Simulation summary

compound; space group; system; theory; remark; result
reaction Al(CH3CH(CH2)CH3)2* + Ti(N(CH3)2)2Cl2* → Al(CH3CH(CH2)CH3)2Cl* + Ti(N(CH3)2)2Cl* on Al-terminated Al3Ti(110); -; -; harmonic transition-state theory on rev-vdW-DF2; "this method missed its lab check on barriers; close to its periodic image, so may depend on the cell's size; only an estimate, as no saddle converged"; "log10 of the forward rate constant in s⁻¹ at 200 °C, per site at unit coverages 5.2; log10 of the forward rate constant in s⁻¹ at 300 °C, per site at unit coverages 6.6; log10 of the forward rate constant in s⁻¹ at 400 °C, per site at unit coverages 7.5; log₁₀(k_−1/s⁻¹), reverse step, per site with θ = 1 for each reacting adsorbate, T = 300 °C 6.0"
crystalline GaAlAs2 (P-4m2) with 6.8×10²⁰ cm⁻³ of Se impurities at 3.12% As-site occupancy; -; atomically ordered alloy, neutral dopants on a regular lattice, r2SCAN cell of the dopant-free crystal, SOC off; TASK on r²SCAN geometries; not checked against measurements; "penetration of the Fermi level into the rigid conduction band of the undoped host filled with as many electrons 0.464 eV; rigid-band DOS at E_F of the host at the same n-type carrier concentration 4.3e+21 per eV per cm³"
Ir in place of one Si atom 3.4 Å below the Si/Ti-terminated TiSi(210) surface; -; axes b < c < a; rev-vdW-DF2; -; "height of the iridium atom over the uppermost atoms of the pristine surface -3.33 Å; Ir displacement from the ideal lattice site 0.07 Å; nearest Ir–Si separation 2.41 Å; nearest Ir–Ti separation 2.50 Å; AIM atomic charge q_Ir -2.06 e; largest atomic displacement in the host lattice 0.07 Å"
clean Ir(111); -; ordered monolayer of the phosphonic acid C8H19O3P (R-PO(OH)2 → RPO3* + H2, R = octyl), molecular coverage 5.24 nm⁻², 1 per periodic cell; r²SCAN+rVV10 on rev-vdW-DF2 geometries; "not checked against measurements; a thicker slab probably binds a little more strongly"; ΔE_rxn per molecule (vs uncoated surface + gas, negative if favourable) -1.74 eV
*CH3C(CH3)OH → *CH3C(CH3)O + *H over Pt(111); -; -; harmonic transition-state theory on rev-vdW-DF2; this method missed its lab check on barriers; "200 °C forward rate constant, log10(k/s⁻¹) 6.0; 300 °C forward rate constant, log10(k/s⁻¹) 7.1; 400 °C forward rate constant, log10(k/s⁻¹) 7.9; log₁₀(k_−1/s⁻¹), reverse step, per site with θ = 1 for each reacting adsorbate, T = 300 °C 5.7"
Zn2SnO4 (P4122) with In replacing 6.25% of the Zn atoms, i.e. 1.5×10²¹ In atoms per cm³; -; r2SCAN cell dimensions of the dopant-free crystal, periodic neutral dopants on 6-coordinate sites with O ligands, local point group 2, spin-orbit effects excluded; TASK on r²SCAN geometries; "not checked against measurements; another form is close in energy, and other methods may prefer it"; "change in VBM energy due to doping, with the host atom cores as reference -0.072 eV; Bloch character retained by the valence band edge 95 %; In contribution to the valence band maximum 0.1 %; doping-induced conduction band edge shift (aligned at the host cores) -0.173 eV; conduction-band-edge spectral weight after doping 99 %; fraction of the conduction band edge state on indium 3.1 %"
near-interface V_C at the polar faces of 4H-SiC under nitrided SiO2; -; 3.2 Å into the 4H-SiC from interface 2, the C face, (000-1), of 4H-SiC against nitrided SiO2, at a site bonded to 4 Si; HSE06; "one site in one model; involves a charge that breaks a bond of the interface's own"; "total spin magnetic moment (q = -1) 1 μB; shortest Si-Si distance across the vacancy in charge state -1 2.70 Å; Hirshfeld spin population of the most spin-polarized atom, Si, charge state -1 0.33 μB"
4H-SiC; P63mc; Cl on C's site next to N on C's site, 4H polytype, charge -1, spin 1/2, on the hexagonal site of C and the hexagonal site of C, about C1 symmetry, nucleus: C with 4 Si at 1.83 to 1.89 Å, 1.83 Å from the atom with the most spin; HSE06; -; "N↑ − N↓ in the atom's Voronoi cell 0.032 electrons; atomic s spin population ρ_s (PAW sphere) 0.004 electrons; p contribution to the site's PAW-sphere spin magnetisation 0.005 electrons"
amorphous In-Ga mixed oxide with a molar In-to-Ga ratio of 1:2; -; O atom (bonded to 1 In and 2 Ga at 1.83 to 2.14 Å) (the higher in coupling of 2 such), defect-free quenched configuration #8; HSE06 on r²SCAN geometries; "such values missed their lab check; a learned potential made the glass"; C_Q(¹⁷O) 6.08 MHz
monoclinic ZrO2; P21/c; N on O's site next to Si on Zr's site, charge +2, spin 1/2, on the O site with 3 Zr at a mean 2.09 Å, about C1 symmetry, nucleus: O with 3 Zr at 2.05 to 2.15 Å, 2.69 Å from the atom with the most spin; r²SCAN on HSE06 geometries; -; N↑ − N↓ in the atom's Voronoi cell 0.012 electrons
aqueous conversion of [Ca(C3H2O4)(OH)(H2O)5]⁻ (capped trigonal prismatic, singlet, ligand bound by 1 carboxyl O) to [Ca(C3H2O4)(OH)(H2O)4]⁻ (octahedral, singlet, ligand bound by 1 carboxyl O); -; "balanced by liquid water; ligand, in any protonation state: malonate"; ωB97M-V/SMD//B3LYP-D4 with no outer waters; not checked against measurements; standard Gibbs energy change (ΔG°, 25 °C) -9.1 kJ/mol
α-Al2O3; R-3c; C on O's site next to Cl on O's site, in its lowest form at each charge; HSE06; "the supercell may bias an open shell's anisotropy; not checked against measurements"; "ΔE_f (q = 0) at a hydrostatic volume change ΔV/V_0 = -1.5% 425 meV; ΔE_f (q = 0) at a hydrostatic volume change ΔV/V_0 = +1.5% -419 meV; strain-induced shift in formation energy under -2% in-plane biaxial strain on (001), charge state q = 0 894 meV; strain-induced shift in formation energy under +2% in-plane biaxial strain on (001), charge state q = 0 -886 meV; ΔE_form (-1% strain, uniaxial stress ∥ [100], q = 0, most stable orientation) 143 meV; ΔE_form (+1% strain, uniaxial stress ∥ [100], q = 0, most stable orientation) -169 meV"
precursor complex in the gas-phase ligand metathesis of MoHCl3 with SiH4 giving MoH2Cl2 and SiH3Cl; -; S = 1; ωB97X-D3(BJ); -; "Si–Cl distance (bond formed in the reaction) 3.46 Å; Mayer bond order for the silicon–chlorine bond established in the course of the reaction 0.00"
MgO; Fm-3m; Pd on Mg's site, charge +1, spin 1/2, about D4h symmetry, nucleus: O with 1 Pd at 2.05 Å and 5 Mg at 2.12 to 2.19 Å, 2.05 Å from the atom with the most spin, mean of 4 alike; HSE06; -; p contribution to the site's PAW-sphere spin magnetisation 0.015 electrons
the transition state of the gas-phase protolysis Ta(CH3O)3F2 + CH3OH → Ta(CH3O)4F + HF; -; singlet path; ωB97X-D3(BJ); -; "absolute value of the imaginary frequency 69 cm⁻¹; Σq_Hirshfeld (atoms of reactant 1) 0.00 e"
low-cristobalite SiO2(101) (single-silanol coverage: 4.9 nm⁻²); -; "band of the rock of CH3 bonded to N (the 2nd highest in wavenumber of 3 such; 3 modes per cell) at the reacting site after the step O-H* + HfCp(NMe2)3 → O-Hf(NMe2)3* + CpH, 1.6 nm² surface cell"; PBEsol; "not checked against measurements; the product may have lower forms"; absolute IR intensity A per cell (E-field perpendicular to the surface) 0.4 km/mol
A-lanthanum sesquioxide; -; substitutional cobalt on the lanthanum site (Co_{La}), total spin moment of 4 μB in the 0 charge state and 3 μB in the -1 charge state; r2SCAN; such barriers missed their lab check, and real ones can be far lower; "classical electron capture barrier at charge 0 from the configuration coordinate diagram 0.53 eV; nonradiative electron capture barrier in the Marcus approximation, charge state 0 before capture 0.44 eV"
wurtzite aluminium nitride; P6_3mc; defect pair of substitutional magnesium on the aluminum site and a vacant aluminum site (Mg_{Al}–Va_{Al}), total spin moment of 2 μB in the 0 charge state and 3 μB in the -1 charge state; r2SCAN; "the spin is unsure; may be a broken-symmetry spin state; such values missed their lab check"; full width at half maximum of the emission band at 0 K for electron capture at charge 0 0.43 eV
SiFN(CH3)2(ads) → SiN(CH3)2(ads) + F(ads) on clean Si-terminated ZrSi2(021), axes c < a < b; -; -; harmonic transition-state theory on rev-vdW-DF2; "this method missed its lab check on barriers; the barrier may be too low, as DFT didn't follow the whole path"; "200 °C forward rate constant, log10(k/s⁻¹) 8.2; 300 °C forward rate constant, log10(k/s⁻¹) 9.1; 400 °C forward rate constant, log10(k/s⁻¹) 9.7; log₁₀(k_−1/s⁻¹), reverse step, per site with θ = 1 for each reacting adsorbate, T = 300 °C 5.4"
an extra Co atom in amorphous TeO2; -; charge +1, mean over cells' lowest sites; r2SCAN; "a learned potential made the glass; charge or spin leaves the guest in some cells"; "Bader effective charge of Co, positive for electron loss 1.27 e; total magnetisation 3 μB"
the gas-phase ion-pair formation e⁻ + Sn(allyl)Me3 → Sn(allyl)Me2⁺ + CH3⁻ + e⁻; -; -; CCSD(T)//ωB97X-D3(BJ); not checked against measurements; thermochemical onset at 0 K 9.04 eV
one H2O molecule on free-standing monolayer h-BN with a triangular 16-atom hole (ten B and six N) whose 12 rim atoms are replaced by O; -; relaxed defect asymmetric between its two sides, one designated the upper; RPBE-D3(0) on r²SCAN+rVV10 geometries; r2SCAN+rVV10 missed its lab check on the few such cases measured; "E_ads in the upper-side physisorption well (negative = bound) -0.330 eV; energy in the potential well inside the pore with respect to the isolated gas species -0.32 eV"
clean Ge(111)-2×2 with adatoms; -; "reaction SiH2I2(g) → SiH2I* + I* (dissociative adsorption; SiH2I goes to the Ge rest atom and I to the Ge adatom) at an adatom and the nearest rest atom (bare Ge and bare Ge), 1.66 nm² cell"; r²SCAN+rVV10; this method missed its lab check on barriers; "barrier height referenced to the adsorbed state 0.18 eV; energy of the transition state above the separated reactants -0.37 eV; reverse barrier height E_b,rev 1.25 eV; overall energy barrier (largest rise from any state to a later one) 0.18 eV"
Fd-3m Ge with [S_Ge] = 1.4×10²¹ cm⁻³ (3.12% of lattice sites); -; periodic dopants in charge state q = 0, undoped lattice parameters from r2SCAN; r2SCAN; -; "mean Δa/a_0 (free cell) 0.289 %; solute lattice expansion coefficient (linear strain per solute number density) 2.11 Å³"
clean Ag(111); -; ordered monolayer of the carboxylic acid C12H24O2 (R-COOH → RCOO* + ½ H2, R = undecyl), molecular coverage 5.56 nm⁻², 2 per periodic cell; optB88-vdW on rev-vdW-DF2 geometries; "this kind of calculation missed its lab check; such changes were mostly too negative; noisy by about 0.05 eV"; ΔΦ -0.22 eV
amorphous In-Zn mixed oxide with a molar In-to-Zn ratio of 5:1; -; "O atom (of a hydroxyl; neighbours In at 2.15 Å (which has 5 O), In at 2.23 Å (5 O), In at 2.44 Å (6 O); H at 0.983 Å; 0.98 Å from the defect) at interstitial H (charge +1; as a hydroxyl; nearest metals In at 2.6 Å, In at 2.8 Å, In at 2.9 Å, In at 2.9 Å and In at 3.1 Å)"; LAK on r²SCAN geometries; "such values missed their lab check; a learned potential made the glass"; "C_Q(¹⁷O) -6.22 MHz; electric-field-gradient (EFG) asymmetry η 0.41"
N on O's site with added H near the interface of amorphous SiO2 on amorphous InGaZnO4; -; 3.0 Å into the amorphous InGaZnO4 from interface 1; HSE06; "one site in one model; includes a wider rearrangement of the stack; an unsure charge correction; the passivant doesn't stay bonded at the defect; not checked against measurements"; passivation reaction energy referenced to H2 molecules, with the Fermi level at mid-gap of amorphous InGaZnO4 (negative = exothermic) -2.12 eV
an extra Co atom in amorphous Ta3N5; -; charge +2, Fermi level at mid-gap, mean over cells' lowest sites; DD-PBE0 on r²SCAN geometries; "not checked against measurements; a learned potential made the glass; the glass settled further in some cells"; solution energy referenced to the isolated Co atom -5.24 eV
Ta4N5; I4/m; diffusion of interstitial hydrogen, highest-energy TS for 3D migration, H neighbors: 2 N; r2SCAN; -; "QTAIM atomic charge q(H) 0.29 e; hydrogen atomic volume V from Bader partitioning 1.4 Å³"
diamond cubic Si; Fd-3m; Al on Si's site next to Au on Si's site, in its lowest form at each charge; HSE06; the spin is unsure; "P_min (q = 0), lowest principal value of the elastic dipole tensor P_ij (P > 0 for expansion) -1.9 eV; intermediate eigenvalue of the elastic dipole tensor in charge state 0 (positive for lattice expansion) 8.3 eV; largest eigenvalue of the defect force-dipole tensor at charge 0 (positive when the defect expands the lattice) 8.3 eV"
Al(C2H5)2I* → Al(C2H5)I* + C2H5* on the Al/Cu-terminated θ-CuAl2(101) surface; -; -; harmonic transition-state theory on rev-vdW-DF2; "this method missed its lab check on barriers; the barrier may be far too high, as the path may not begin at the reactant's lowest pose; no saddle was found on the path"; "log₁₀(k_−1/s⁻¹), reverse step, per site with θ = 1 for each reacting adsorbate, T = 300 °C 9.4; log₁₀ of the surface reaction probability per collision from the gas phase at 300 °C 0.0"
interstitial O near the interface of amorphous HfO2 on amorphous InGaZn4O7; -; 4.0 Å into the amorphous InGaZn4O7 from interface 2, bonded to 1 O at charge +2, bonded to 4 Zn at charge -2; HISS; "one site in one model; the same calculation in HSE06 missed its lab check"; (0/-2) charge transition level above the VBM of amorphous InGaZn4O7 2.31 eV